Crystal; Case; Method; Remark; Result
4H-SiC; Os incorporated on the Si sublattice (Os_Si), 4H polytype, charge +2, spin 1, on the quasi-cubic site of Si, about C3v symmetry, nucleus: C with 4 Si at 1.87 to 1.90 Å, 3.64 Å from the atom with the most spin, mean of 6 alike; DD-PBE0 on HSE06 geometries; -; "isotropic ¹³C hyperfine coupling a 1.23 MHz; axial ¹³C hyperfine coupling b (A∥ = a + 2b) 0.56 MHz; net spin on the atom (in its Voronoi cell) 0.006 electrons"
monoclinic ZrO2; Ca–Cl defect pair (Ca_Zr–Cl_O), charge -1, on the O site with 3 Zr at 2.05 to 2.16 Å, atom: Zr with 6 O at 2.07 to 2.21 Å and 1 Cl at 2.46 Å, 2.5 Å from the defect; PBEsol ΔSCF on r²SCAN geometries; such values missed their lab check, which had only other elements; core-level Zr 3d binding-energy shift (relative to the perfect crystal) -0.23 eV
polar o-phase (Pca21) HfO2 (101) film with 8 layers of metal ions and vacuum on both sides; polarized along c, with OH⁻ and H⁺ bound to the positive and negative surfaces respectively, each at a coverage of 2 per 36 Å²; r²SCAN+rVV10; "not checked against measurements; the bare film is only metastable; sensitive to the arrangement of H"; change in ionisation energy from the bare film (from the bulk band edge, mean of both faces) -1.39 eV
gas-phase formation of IrI(CO)3 and HCl from IrCl(CO)3 and HI by protonolysis; -; r²SCAN-D4//ωB97X-D3(BJ); the same calculation in ωB97M-V missed its lab check on activation energies; activation enthalpy at 298 K (from separated reactants, singlet path) 0.6 kJ/mol
clean β-Ga2O3(010) surface; "surface O atom (bonded to Ga, and to Si of the adsorbate; 0.7 Å above the adsorbate-free surface's top heavy atom) beside reacted SiF4 (split into F3Si (on Ga and O) and F (on Ga)), θ = 0.73 nm⁻²"; r²SCAN ΔSCF on r²SCAN+rVV10 geometries; "its lab check passed, but had no case like this; the surface is metastable, as it has a lower form; other products may be lower"; "core-level O 1s binding energy (from the vacuum level of the adsorbate-free surface, calibrated to one measured line) 538.07 eV; core-level O 1s binding-energy shift (relative to the substrate's own line) 1.73 eV; initial-state part of the O 1s shift (relative to the substrate's own line) 0.82 eV; final-state (screening) part of the O 1s shift (relative to the substrate's own line) 0.91 eV"
Si2Cl6* → SiCl2SiCl3* + Cl* on F-precovered, Si-terminated NbSi2(10-12) (13.7 F/nm²); surface cell area 1.53 nm²; RPBE//rev-vdW-DF2; "the surface itself rearranges; may include a further rebuilding of the surface"; energy of the transition state relative to the gas-phase reactant 2.95 eV
amorphous SiO2 with 4.1 OH/nm²; "band of the bend of OH bonded to Si (the highest in wavenumber of 3 such; one mode per cell) at the reacting site before the step O-H* + SiMe2(NMe2)2 → O-SiMe(NMe2)2* + CH4, cell area 1.5 nm²"; GGA-PBEsol; "not checked against measurements; one small patch, and a learned potential made the glass; rough, from few k-points"; infrared intensity (per cell, summed over both in-plane directions) 200 km/mol
Hf0.5Zr0.5O2 in the tetragonal P42/nmc structure with Zn replacing 3.12% of the cations, charge-balanced by vacancies on 1.56% of the O sites; lattice-matched to the polar phase's (111) plane under +2% biaxial strain, own minimum-energy orientation, cation disorder from a single Zr16Hf15ZnO63 SQS; DFT-LDA; "not checked against measurements; the tetragonal cell is distorted, and is tetragonal only on average"; mean optical permittivity 5.28